the product complex of the gas-phase ligand exchange Ta(CH3)3Cl2 + AlH3 → TaH(CH3)2Cl2 + AlH2(CH3), singlet by r²SCAN-D4//ωB97X-D3(BJ) (remark: not checked against measurements) → relative enthalpy at 298 K (vs. separated reactants) -116.3 kJ/mol
product-side complex on the gas-phase silylation pathway from InF$_{3}$ + SiH$_{4}$ to In(SiH$_{3}$)F$_{2}$ + HF, spin multiplicity 1 by r²SCAN-D4//ωB97X-D3(BJ) (remark: not checked against measurements) → relative enthalpy at 298 K (vs. separated reactants) -87.3 kJ/mol
reactant complex of the gas-phase protolysis Rh(acac)(cod) + N2H4 → Rh(NH2NH)(cod) + Hacac, singlet; Hacac: acetylacetone (enol), acac: acetylacetonate, cod: 1,5-cyclooctadiene by PW6B95-D3(BJ)//ωB97X-D3(BJ) (remark: not checked against measurements) → relative enthalpy at 298 K (vs. separated reactants) -26.0 kJ/mol
product adduct of the vapor-phase abstraction step TiCl$_{3}$ + H → TiCl$_{2}$ + HCl, on the triplet surface by PBE0-D3(BJ)//ωB97X-D3(BJ) (remark: not checked against measurements) → relative enthalpy at 298 K (vs. separated reactants) -42.6 kJ/mol
pre-reaction complex of the gas-phase ligand exchange Rh(CH$_{2}$CHCH$_{2}$)$_{3}$ + AlH(CH$_{3}$)$_{2}$ → RhH(CH$_{2}$CHCH$_{2}$)$_{2}$ + Al(CH$_{2}$CHCH$_{2}$)(CH$_{3}$)$_{2}$, spin multiplicity 1 by PBE0-D3(BJ)//ωB97X-D3(BJ) (remark: not checked against measurements) → relative enthalpy at 298 K (vs. separated reactants) -43.1 kJ/mol
gas-phase adduct of MoO$_{2}$Cl$_{2}$ with N$_{2}$H$_{4}$ preceding protonolysis to MoO$_{2}$(NH$_{2}$NH)Cl and HCl, spin multiplicity 1 by r²SCAN-D4//ωB97X-D3(BJ) (remark: not checked against measurements) → relative enthalpy at 298 K (vs. separated reactants) -87.6 kJ/mol
product complex of the gas-phase protolysis Ru(EtCp)(dmpd) + CH3OH → Ru(CH3O)(EtCp) + Hdmpd, singlet; Hdmpd: 2,4-dimethyl-1,3-pentadiene, dmpd: 2,4-dimethylpentadienyl by r²SCAN-D4//ωB97X-D3(BJ) (remark: not checked against measurements) → relative enthalpy at 298 K (vs. separated reactants) 20.9 kJ/mol
the reactant complex of the gas-phase ligand exchange RhF6 + Si2H6 → RhHF5 + SiH3SiH2F, quartet by PBE0-D3(BJ)//ωB97X-D3(BJ) (remark: not checked against measurements) → relative enthalpy at 298 K (vs. separated reactants) -212.5 kJ/mol